Simulation summary

Calculations on tetragonal K2PbSnH6 (P4/mmm, #123) with DFT (r2SCAN) yield a mass per unit volume of 3.983 g/cm3, a nearest-neighbor distance averaged over all atoms of 2.348 Å, a unit-cell parameter a of 4.421 Å, a c-axis length of 8.748 Å and a ⟨d_NN⟩ (H site, 2-fold coordination) of 2.203 Å.
With r2SCAN+D3(BJ), we obtain for GaB5N3P3 (P3m1) a mass per unit volume of 3.675 g/cm3, a nearest-neighbor distance averaged over all atoms of 1.738 Å, a unit-cell parameter a of 2.778 Å, a c-axis length of 17.49 Å and a Ga-site bond distance averaged over the first neighbor shell of 2.071 Å.
Calculations on monoclinic PtFe3 (P2/m, #10) with DFT (PBE) yield a mass per unit volume of 11.52 g/cm3, a nearest-neighbor distance averaged over all atoms of 2.506 Å, a unit-cell parameter a of 2.616 Å, a cell parameter along the b axis of 4.094 Å, a c-axis length of 4.989 Å and a ∠(a, c) of the conventional cell of 101.9 °.
When unstrained ZnO (rock salt, Fm-3m) is measured, the density is 6.91 g/cm³. Calculations on rock-salt zinc(II) oxide ((110) in-plane biaxial strain of -3%) with DFT (PBE) yield a mass per unit volume of 6.828 g/cm3, a nearest-neighbor distance averaged over all atoms of 2.104 Å, a minimum distance from Zn to its nearest neighbors of 2.104 Å, a longest Zn bond length in the first coordination shell of 2.171 Å and a relative change in the (110) interplanar spacing of 3.041 %.
Calculations on hexagonal B2NP (P-6m2, #187) with rVV10 yield a mass per unit volume of 2.160 g/cm3, a nearest-neighbor distance averaged over all atoms of 1.691 Å, a unit-cell parameter a of 2.929 Å, a c-axis length of 6.890 Å and a ⟨d_NN⟩ (P site, 3-fold coordination) of 1.691 Å.
With DFT (r2SCAN), we obtain for rhombohedral LaScB2S6 (R-3, #148) a mass per unit volume of 2.997 g/cm3, a nearest-neighbor distance averaged over all atoms of 2.002 Å, a unit-cell parameter a of 6.146 Å, a c-axis length of 20.21 Å and a ⟨d_NN⟩ (La site, 6-fold coordination) of 2.921 Å.
When W (Im-3m) is measured, the density is 19.3 g/cm³ (bulk). Calculations on W (P63/mmc) with DFT (PBEsol) yield a mass per unit volume of 19.04 g/cm3, a nearest-neighbor distance averaged over all atoms of 2.752 Å, a unit-cell parameter a of 2.752 Å, a c-axis length of 4.889 Å and a ⟨d_NN⟩ (W site, 12-fold coordination) of 2.834 Å.
As measured, ScAlO3 (perovskite, Pnma) has a density of 4.28 g/cm³. With DFT (r2SCAN), we obtain for cubic ScAlO3 (scandium aluminate) (Pm-3m, #221) a mass per unit volume of 4.238 g/cm3, a nearest-neighbor distance averaged over all atoms of 1.954 Å, a unit-cell parameter a of 3.609 Å and a shortest Al nearest-neighbor distance of 1.804 Å.
Calculations on orthorhombic NbTi3O8 (C222, #21) with DFT (PBE) yield a mass per unit volume of 4.163 g/cm3, a nearest-neighbor distance averaged over all atoms of 1.970 Å, a unit-cell parameter a of 5.464 Å, a cell parameter along the b axis of 9.736 Å, a c-axis length of 5.466 Å and a ⟨d_NN⟩ (Nb site, 6-fold coordination) of 1.996 Å.
In the lab, Fe (Im-3m) shows a density of 7.9 g/cm³ (99.95% pure) and a = 2.86 Å (bcc, 298 K). Calculations on bcc Fe (Im-3m) with DFT (PBE) yield a mass per unit volume of 8.076 g/cm3, a nearest-neighbor distance averaged over all atoms of 2.462 Å, a unit-cell parameter a of 2.842 Å and a ⟨d_NN⟩ (Fe site, 8-fold coordination) of 2.462 Å.
With DFT (PBEsol), we obtain for rhombohedral InAlNSb (R3m, #160) a mass per unit volume of 5.391 g/cm3, a nearest-neighbor distance averaged over all atoms of 2.155 Å, a unit-cell parameter a of 3.880 Å, a c-axis length of 19.67 Å and a ⟨d_NN⟩ (N site, 4-fold coordination) of 2.198 Å.
Calculations on hexagonal CsZrCl3 (P6_3/mmc, #194) with DFT (PBE) yield a mass per unit volume of 3.602 g/cm3, a nearest-neighbor distance averaged over all atoms of 2.858 Å, a unit-cell parameter a of 7.920 Å, a c-axis length of 5.609 Å and a ⟨d_NN⟩ (Zr site, 8-fold coordination) of 2.700 Å.
With DFT (PBE), we obtain for orthorhombic GeScInTe4 (Cmme, #67) a mass per unit volume of 5.769 g/cm3, a nearest-neighbor distance averaged over all atoms of 2.953 Å, a unit-cell parameter a of 8.464 Å, a cell parameter along the b axis of 12.09 Å and a c-axis length of 8.358 Å.
With DFT (PBE), we obtain for rhombohedral BaAl2PbO6 (R32, #155) a mass per unit volume of 7.020 g/cm3, a nearest-neighbor distance averaged over all atoms of 2.044 Å, a unit-cell parameter a of 5.461 Å and a c-axis length of 13.59 Å.
Calculations on orthorhombic ZrPb2O (Cmmm, #65) with DFT (PBEsol) yield a mass per unit volume of 8.970 g/cm3, a nearest-neighbor distance averaged over all atoms of 2.600 Å, a unit-cell parameter a of 5.920 Å, a cell parameter along the b axis of 6.072 Å, a c-axis length of 10.75 Å and a ⟨d_NN⟩ (Pb site, 7-fold coordination) of 3.064 Å.
With DFT (PBE), we obtain for PtCoAl2 (P4/mmm) a mass per unit volume of 9.663 g/cm3, a nearest-neighbor distance averaged over all atoms of 2.547 Å, a unit-cell parameter a of 2.999 Å, a c-axis length of 5.885 Å and a ⟨d_NN⟩ (Pt site, 14-fold coordination) of 2.794 Å.
Calculations on tetragonal Ni4CuSn5 (P4/m, #83) with DFT (r2SCAN) yield a mass per unit volume of 8.952 g/cm3, a nearest-neighbor distance averaged over all atoms of 2.695 Å, a unit-cell parameter a of 7.227 Å, a c-axis length of 3.167 Å and a Sn-site bond distance averaged over the first neighbor shell of 2.946 Å.
When NiSb (breithauptite, P63/mmc) is measured, the density is 8.74 g/cm³ (X-ray density). With DFT (PBEsol), we obtain for cubic NiSb (nickel antimonide) (F-43m, #216) a mass per unit volume of 6.757 g/cm3, a nearest-neighbor distance averaged over all atoms of 2.433 Å, a unit-cell parameter a of 5.619 Å and a shortest Ni nearest-neighbor distance of 2.433 Å.
With DFT (PBE), we obtain for hexagonal InNiO3 (P6_3/mmc, #194) a mass per unit volume of 6.426 g/cm3, a nearest-neighbor distance averaged over all atoms of 1.954 Å, a unit-cell parameter a of 3.374 Å, a c-axis length of 11.61 Å and a ⟨d_NN⟩ (Ni site, 5-fold coordination) of 1.918 Å.
Calculations on WPBr (P-6m2) with PBE+D3(BJ) yield a mass per unit volume of 9.192 g/cm3, a nearest-neighbor distance averaged over all atoms of 2.546 Å, a unit-cell parameter a of 3.166 Å, a c-axis length of 12.27 Å and a ⟨d_NN⟩ (P site, 3-fold coordination) of 2.445 Å.
With DFT (PBEsol), we obtain for tetragonal RuMg (P4/mmm, #123) a mass per unit volume of 6.903 g/cm3, a nearest-neighbor distance averaged over all atoms of 2.698 Å, a unit-cell parameter a of 2.698 Å, a c-axis length of 4.144 Å and a ⟨d_NN⟩ (Ru site, 14-fold coordination) of 2.925 Å.
When Ni (α) is measured, the density is 8.9 g/cm³ (293 K). Calculations on Ni (I4/mmm) with DFT (PBEsol) yield a mass per unit volume of 9.266 g/cm3, a nearest-neighbor distance averaged over all atoms of 2.402 Å, a unit-cell parameter a of 2.901 Å, a c-axis length of 2.501 Å and a ⟨d_NN⟩ (Ni site, 14-fold coordination) of 2.559 Å.
Calculations on GeBiGaS4 (R3m) with rev-vdW-DF2 yield a mass per unit volume of 5.208 g/cm3, a nearest-neighbor distance averaged over all atoms of 2.563 Å, a unit-cell parameter a of 3.769 Å, a c-axis length of 37.28 Å and a ⟨d_NN⟩ (Ga site, 6-fold coordination) of 2.558 Å.
Calculations on trigonal PbGeNAs (P3m1, #156) with DFT (PBE) yield a mass per unit volume of 7.729 g/cm3, a nearest-neighbor distance averaged over all atoms of 2.283 Å, a unit-cell parameter a of 3.185 Å, a c-axis length of 9.020 Å and a ⟨d_NN⟩ (Ge site, 3-fold coordination) of 1.982 Å.